Computed values

Calculations on arsenic incorporated on the oxygen sublattice (As_O) in monoclinic HfO2 (P21/c) (on the O site with 3 Hf neighbours at a mean 2.08 Å, net spin 0 μB at charge +3 and 1 μB at charge +2, in a metastable form at charge +3) with r²SCAN (remark: it has rearranged away from the named sites; one charge is never the lowest (negative U); such barriers missed their lab check, and real ones can be far lower) yield a classical electron capture barrier at charge +3 from the configuration coordinate diagram of 0.58 eV and a Marcus barrier for electron capture in charge state +3 of 0.28 eV.
With HSE06, we obtain for strontium incorporated on the gallium sublattice (Sr_Ga) in wurtzite GaN (P63mc) (net spin 1 μB at charge 0 and 0 μB at charge -1) (remark: the carrier changes its orbital on the way; from an extrapolated curve; such barriers missed their lab check, and real ones can be far lower) a classical barrier for hole capture at charge state -1 (configuration-coordinate diagram) of 0.02 eV.
Calculations on a pair made of antisite silicon on the nitrogen sublattice and a nitrogen vacancy defect (Si_N–Vac_N) in beta-Si3N4 (on the N site with 3 Si neighbours at a mean 1.74 Å and the N site with 3 Si neighbours at a mean 1.74 Å, net spin 0 μB at charge -2 and 1 μB at charge -3) with HSE06 (remark: such barriers missed their lab check, and real ones can be far lower) yield a classical electron capture barrier at charge -2 from the configuration coordinate diagram of 0.05 eV and a Marcus barrier for electron capture in charge state -2 of 0.05 eV.